DFT results

When a Si dangling bond (backed by three Si, a centre of the Pb family) near the interface of SiO2/Si0.75Ge0.25(110) strained to Si (0.9 Å into the Si0.75Ge0.25 from interface 1, total charge +1, reaction: Si-H → bare Si + H in a nearby bond) is calculated with r²SCAN + transition-state theory with a kT/h prefactor (remark: one path at one site in one model; the same calculation in HSE06 missed its lab check), the log10 k_−1 (k_−1 in s⁻¹, reverse step, ZPE-corrected) at 125 °C is 5.0 and the log10 k_−1 (k_−1 in s⁻¹, reverse step, ZPE-corrected) at 400 °C is 8.5.
When a Si dangling bond (backed by three Si) near the interface of SiO2 on Si(001) (model 3) (0.8 Å into the Si from interface 2, total charge 0, reaction: Si• + HCl → Si-Cl + H) is calculated with HSE06 + transition-state theory with a kT/h prefactor (remark: one path at one site in one model; the released atom ends up bonded, not free; may include a change elsewhere in the stack; not checked against measurements), the log10 k_−1 (k_−1 in s⁻¹, reverse step, ZPE-corrected) at 125 °C is -0.3 and the log10 k_−1 (k_−1 in s⁻¹, reverse step, ZPE-corrected) at 400 °C is 5.3.